Compound & Space group & Theory & Result \\
\hline
RuB$_{4}$ & Pnnm & revPBE & calculated band gap 0.00 eV \\
Sc2MgO4 & R3m & GGA-PBEsol & lattice constant a 3.383 Å; lattice constant c 25.60 Å; density 3.499 g/cm³; mean distance to the nearest neighbour 2.015 Å; shortest distance from O to its first shell of neighbours 1.958 Å; longest distance from O to its first shell of neighbours 2.206 Å \\